- PdCa3Si3 [C2/m]: r2SCAN meta-GGA interband part of Im ε(ω) at a photon energy of 0.5 eV 28, interband part of Im ε(ω) at a photon energy of 0.75 eV 18, interband part of Im ε(ω) at a photon energy of 1 eV 13, interband part of Im ε(ω) at a photon energy of 1.25 eV 13, interband part of Im ε(ω) at a photon energy of 1.5 eV 11, interband part of Im ε(ω) at a photon energy of 2 eV 12
- MgZr3PdPt2In2 [Amm2]: r2SCAN meta-GGA C11 153 GPa, C12 110 GPa, C13 125 GPa, C22 210 GPa, C23 88.0 GPa, C33 219 GPa
- Ge5AsTe4 [I4/mmm]: r2SCAN+rVV10 interband part of Im ε(ω) at a photon energy of 0.5 eV 17, interband part of Im ε(ω) at a photon energy of 0.75 eV 17, interband part of Im ε(ω) at a photon energy of 1 eV 49, interband part of Im ε(ω) at a photon energy of 1.25 eV 96, interband part of Im ε(ω) at a photon energy of 1.5 eV 82, interband part of Im ε(ω) at a photon energy of 2 eV 37
- Al2ZnPdLa [Imm2]: r2SCAN meta-GGA (remark: metallic, and in good metals electrons carry most of the heat) K/G 2.56, vl 4.70 km s⁻¹, sound velocity vT (shear mode) 2.38 km s⁻¹, average speed of sound 2.67 km s⁻¹, Debye temperature 292 K, minimal lattice thermal conductivity (k_min) 0.71 W m⁻¹ K⁻¹